Hg2TeS (P1)
functional: SCAN+rVV10
remark: doubtful: it includes the strain energy of another functional's geometry
ΔE_mix vs. P3221 HgTe and P3221 HgS: 29.76 meV per atom